Al<sub>4</sub>PtY (space group Cmcm, #63) | r²SCAN | yttrium 4d occupation number per atom 2.3 | normalized first moment of the occupied Y 4d projected density of states about E<sub>F</sub> -2.55 eV | platinum 5d occupation number per atom 9.0 | normalized first moment of the occupied Pt 5d projected density of states about E<sub>F</sub> -4.82 eV | aluminum 3p occupation number per atom 2.1 | normalized first moment of the occupied Al 3p projected density of states about E<sub>F</sub> -3.66 eV
AlB2-type TiB<sub>2</sub> | r²SCAN | titanium 3d occupation number per atom 2.9 | normalized first moment of the occupied Ti 3d projected density of states about E<sub>F</sub> -3.29 eV | boron 2p occupation number per atom 2.6 | normalized first moment of the occupied B 2p projected density of states about E<sub>F</sub> -5.29 eV
Ba3Ag2Zn2Sb4 (space group P-3m1) | r2SCAN+rVV10 | antimony 5s occupation number per atom 1.8 | normalized first moment of the occupied Sb 5s projected density of states about E<sub>F</sub> -9.39 eV | antimony 5p occupation number per atom 4.6 | normalized first moment of the occupied Sb 5p projected density of states about E<sub>F</sub> -2.36 eV
SnPt<sub>2</sub>LaSi (space group P4/nmm, #129) | r²SCAN | tin 5s occupation number per atom 1.4 | normalized first moment of the occupied Sn 5s projected density of states about E<sub>F</sub> -7.91 eV | tin 5p occupation number per atom 2.7 | normalized first moment of the occupied Sn 5p projected density of states about E<sub>F</sub> -3.75 eV | silicon 3p occupation number per atom 2.8 | normalized first moment of the occupied Si 3p projected density of states about E<sub>F</sub> -4.03 eV
LiAlB14 (space group Imma) | r²SCAN | aluminum 3p occupation number per atom 1.3 | occupied Al 3p band center relative to the valence band maximum -8.14 eV | boron 2p occupation number per atom 2.5 | occupied B 2p band center relative to the valence band maximum -4.79 eV
Cr<sub>4</sub>Na<sub>3</sub>F<sub>12</sub> (space group R-3, #148) | r2SCAN+U | chromium 3d occupation number per atom 4.2 | occupied Cr 3d band center relative to the valence band maximum -2.69 eV | fluorine 2p occupation number per atom 5.7 | occupied F 2p band center relative to the valence band maximum -6.54 eV
PdIrScY (space group F-43m, #216) | r²SCAN | yttrium 4d occupation number per atom 2.2 | normalized first moment of the occupied Y 4d projected density of states about E<sub>F</sub> -2.97 eV | scandium 3d occupation number per atom 1.7 | normalized first moment of the occupied Sc 3d projected density of states about E<sub>F</sub> -2.59 eV | iridium 5d occupation number per atom 8.1 | normalized first moment of the occupied Ir 5d projected density of states about E<sub>F</sub> -2.75 eV
TiBaS<sub>3</sub> (space group Cc, #9) | r²SCAN | barium 5p occupation number per atom 6.0 | occupied Ba 5p band center relative to the valence band maximum -12.62 eV | titanium 3d occupation number per atom 2.7 | sulfur 3p occupation number per atom 4.9 | occupied S 3p band center relative to the valence band maximum -2.30 eV